r2SCAN gives Sc5Si2Te2 in Cmce a maximum local magnetic moment of 0.39 Bohr magnetons, a saturation magnetisation μ_0M_s of 0.12 T and a Fermi-level spin polarization magnitude of 6 %.